First-principles data

compound, method, remark, thermochemical onset at 0 K [eV]
dissociative electron attachment to gas-phase FeCl2(CO)2 yielding FeCl(CO)2⁻ + Cl, r2SCAN-D4//ωB97X-D3(BJ), not checked against measurements, 0.57